First-principles data

Sn$_{2}$AsPS$_{6}$ [R3] | rVV10 | E$_{f}$: -0.35 eV per atom
BiAsO4 [I41/a] | WC | E$_{f}$: -1.22 eV per atom [experimental value: BiAsO4 (phase not stated): formation enthalpy -795.21 kJ/mol (298.15 K)]
NbTa$_{2}$Mo [F$\bar{4}$3m] | PBEsol | E$_{f}$: -0.06 eV per atom
InGa$_{2}$P$_{2}$As [Cm] | HSE06 (remark: doubtful: it includes the strain energy of another functional's geometry) | E$_{f}$: -0.43 eV per atom
BaNi2Cd [R-3m] | PET-OMat-S (machine-learned potential) | E$_{f}$: -0.05 eV per atom
Mg$_{3}$PtAl$_{3}$Si$_{2}$ [P$\bar{6}$2m] | rSCAN (remark: doubtful: it includes the strain energy of another functional's geometry) | E$_{f}$: -0.45 eV per atom
Nb2Ru3Sn2 [R3m] | HSE06 | E$_{f}$: -0.53 eV per atom
ScAuS$_{2}$ [P3m1] | PBEsol | E$_{f}$: -1.10 eV per atom
KLi$_{3}$AgNBr$_{2}$ [R3m] | PET-OMat-S (machine-learned potential) | E$_{f}$: -0.85 eV per atom
Fr$_{4}$ZnSb$_{2}$ [R$\bar{3}$m] | PBEsol+SOC | E$_{f}$: -0.38 eV per atom
BaZnOTe [Cmcm] | r2SCAN | E$_{f}$: -1.81 eV per atom
ordered Al$_{0.75}$Ga$_{0.25}$P$_{0.5}$Sb$_{0.5}$ [C2] | LDA (remark: doubtful: it includes the strain energy of another functional's geometry) | E$_{f}$: -0.31 eV per atom
ScInSnAl [Pmmm] | revTPSS (remark: doubtful: it includes the strain energy of another functional's geometry) | E$_{f}$: -0.37 eV per atom
anatase (titanium dioxide) | r2SCAN | E$_{f}$: -3.37 eV per atom [experimental value: formation enthalpy -939.7 kJ/mol (anatase, 298 K)]
RuPt$_{5}$ [C2/m] | r²SCAN+SOC (remark: doubtful: it includes the strain energy of another functional's geometry) | E$_{f}$: 0.01 eV per atom
CoGa$_{2}$ [P4/mmm] | HSE06 | E$_{f}$: -0.11 eV per atom
TiIrPdCu [F$\bar{4}$3m] | RPA@r²SCAN | E$_{f}$: -0.51 eV per atom
ordered LaW$_{2}$PbSi$_{0.5}$Ge$_{0.5}$C [I4mm] | r2SCAN | E$_{f}$: -0.13 eV per atom
NbIr$_{2}$ [I4/mmm] | HSE06 (remark: doubtful: it includes the strain energy of another functional's geometry) | E$_{f}$: -0.25 eV per atom
CaY$_{3}$Pt$_{4}$Cd$_{2}$ [C2] | r²SCAN+SOC (remark: doubtful: it includes the strain energy of another functional's geometry) | E$_{f}$: -1.00 eV per atom
W$_{3}$Fe [Fm$\bar{3}$m] | HSE06 (remark: not the ground state) | E$_{f}$: 0.24 eV per atom
NiCu$_{2}$Sn$_{4}$ [C2/m] | PBEsol | E$_{f}$: -0.12 eV per atom
SrAgIn$_{2}$Ge [I4mm] | PBEsol | E$_{f}$: -0.38 eV per atom
magnesium hafnate [Cmcm] | LAK (remark: doubtful: it includes the strain energy of another functional's geometry) | E$_{f}$: -3.37 eV per atom
Sn$_{3}$GeSi$_{2}$ [Imm2] | r²SCAN+rVV10 | E$_{f}$: 0.13 eV per atom
Rh2CuGe [Fm-3m] | mBEEF | E$_{f}$: -0.45 eV per atom
MgSrZn$_{2}$O$_{4}$ [I$\bar{4}$2m] | r2SCAN | E$_{f}$: -2.23 eV per atom
HfTaZn [Ima2] | MACE-MPA-0 (machine-learned potential) | E$_{f}$: 0.00 eV per atom
K$_{2}$AgRhH$_{6}$ [P$\bar{3}$m1] | PBEsol | E$_{f}$: -0.28 eV per atom
calcium pyroantimonate [C2/m] | LDA | E$_{f}$: -2.36 eV per atom
VIrGa [I4mm] | TM | E$_{f}$: -0.46 eV per atom
AgInS2 [P-4m2] | HSE06 | E$_{f}$: -0.54 eV per atom